DFT results

β-Si3N4(0001) with 6.0 OH/nm² and 6.0 NH/nm², reaction O-H* + MoO2Cl2 → O-MoO2Cl* + HCl at a full inhibitor layer of (dimethylamino)trimethylsilane (bound by SiMe3(NMe2) + H* → SiC3H9* + C2H7N; 2.0 per nm²), 1.50 nm² supercell; r2SCAN+rVV10 (remark: not checked against measurements; from a constrained structure, not a true saddle; the slab has a lower form); transition-state energy relative to the separated reactants 0.67 eV; E_a from the adsorbed state 1.07 eV
amorphous SiO2 with 4.1 OH per nm², reaction [C2H3O2]* + MoO2Br2 → Br* + [C2H3O2]MoO2Br at a full inhibitor layer of acetic acid (bound by AcOH + OH* → C2H3O2* + H2O; 3.4 per nm²), 1.45 nm² cell; r2SCAN+rVV10 (remark: not checked against measurements; a higher saddle may lie on the way; an unconfirmed saddle; one patch of a glass that a learned potential made; the slab has a lower form); transition-state energy relative to the separated reactants 0.86 eV; E_a from the adsorbed state 1.75 eV
clean Ru(0001), reaction CoCp(CO)2 → Co(C5H5)(CO)* + CO* (CoCp(CO)2 = dicarbonyl(cyclopentadienyl)cobalt) at a full inhibitor layer of (dimethylamino)trimethylsilane (bound by SiMe3(NMe2) → SiC5H14N* + ½ H2; 1.9 per nm²), 1.57 nm² supercell; r2SCAN+rVV10 (remark: not checked against measurements; from a constrained structure, not a true saddle; the inhibitors move aside, over an unknown barrier; the top may be a constrained point on the way into the layer); transition-state energy relative to the separated reactants 0.33 eV
clean W(110), reaction Hf(NEtMe)4 → Hf(NEtMe)3* + NEtMe* (Hf(NEtMe)4 = tetrakis(ethylmethylamido)hafnium) at a full inhibitor layer of trimethoxy(propyl)silane (bound by Si(nPr)(OMe)3 → SiC5H13O2* + CH2O* + ½ H2; 2.0 per nm²), 1.48 nm² supercell; r2SCAN+rVV10 (remark: not checked against measurements; from a constrained structure, not a true saddle; the inhibitors move aside, over an unknown barrier); transition-state energy relative to the separated reactants 3.25 eV; E_a from the adsorbed state 4.24 eV; ΔE_TS, inhibited minus uninhibited surface, each at its best site 6.52 eV
pristine amorphous HfO2, reaction HfCl4 → HfCl3* + Cl* at a full inhibitor layer of (dimethylamino)trimethylsilane (bound by SiMe3(NMe2) → SiC3H9* + C2H6N*; 0.8 per nm²), 1.19 nm² supercell; ωB97M-V//r2SCAN+rVV10 (remark: not checked against measurements; from a constrained structure, not a true saddle; one patch of a glass that a learned potential made); transition-state energy relative to the separated reactants -3.44 eV; E_a from the adsorbed state 0.01 eV; ΔE_TS, inhibited minus uninhibited surface, each at its best site 0.49 eV
a-Al2O3, surface OH number density = 7.2 per nm², etch step *Al + *OH + HF(g) + HF(g) → *Al-F + HF(g) + H2O(g) (HF turning OH into H2O, with a second HF as the proton's relay), 1.11 nm² surface cell; HSE06-D3(BJ)//r2SCAN+rVV10 (remark: not checked against measurements; one patch of a glass that a learned potential made; the surface is metastable, as it has a lower form); transition-state energy relative to the separated reactants -1.12 eV; reverse barrier from the adsorbed products 0.47 eV; overall energy barrier, desorption included (largest energy rise from any state to any later state) 0.99 eV
clean Mo(110), reaction Hf(NMe2)4 → Hf(NMe2)3* + NMe2* (Hf(NMe2)4 = tetrakis(dimethylamido)hafnium) at a full inhibitor layer of pyridine (bound by pyridine → C5H4N* + ½ H2; 4.6 per nm²), 1.54 nm² supercell; rev-vdW-DF2//r2SCAN+rVV10 (remark: not checked against measurements; a higher saddle may lie on the way); transition-state energy relative to the separated reactants 3.26 eV; E_a from the adsorbed state 3.85 eV; ΔE_TS, inhibited minus uninhibited surface, each at its best site 6.00 eV
clean Cu(111), reaction HfI4 → HfI3* + I* at a full inhibitor layer of ethanol (bound by EtOH → C2H5O* + ½ H2; 4.7 per nm²), 1.48 nm² supercell; rev-vdW-DF2//r2SCAN+rVV10 (remark: not checked against measurements; from a constrained structure, not a true saddle; includes a rearrangement of the surface; the inhibitors move aside, over an unknown barrier); transition-state energy relative to the separated reactants -1.26 eV; ΔE_TS, inhibited minus uninhibited surface, each at its best site 0.72 eV